Computed values

Compound & Space group & Functional & Remark & Total magnetic moment per atom [μ_B/atom] \\
\hline
cubic TiSi$_{31}$C$_{32}$ & P-43m, #215 & HSE06 & - & 0.00 \\
LaTe3S & P4/nmm & r²SCAN+rVV10 & - & 0.00 \\
ZnTi₄B₄ & Immm & r²SCAN & - & 0.00 \\
monoclinic Ac$_2$HPO$_2$ & Cm, #8 & r²SCAN+D4 & - & 0.00 \\
tetragonal Fe$_5$OsBe$_4$Si$_6$ & P4/mmm, #123 & GGA-PBEsol & - & 0.00 \\
monoclinic BaSr$_3$Hf$_4$Ge$_4$O$_{20}$ & P2, #3 & r²SCAN & - & 0.00 \\
monoclinic La$_2$Ti$_2$SiO$_9$ & C2/m, #12 & r²SCAN & - & 0.00 \\
tetragonal Cu$_9$Cd$_3$O$_{16}$ & P-4, #81 & r²SCAN+U & the magnetic order is undecided & 0.04 \\
rhombohedral Cr$_{12}$O$_{19}$ & R-3, #148 & r²SCAN+U & - & 0.00 \\
orthorhombic ThZrGe$_2$NbN$_7$ & Cmm2, #35 & HSE06 & - & 0.00 \\
trigonal GaAl$_4$ & P-3m1, #164 & revTPSS & - & 0.00 \\
triclinic Cs$_6$Ta$_5$ReOCl$_2$F$_{32}$ & P1, #1 & r²SCAN+rVV10 & - & 0.00 \\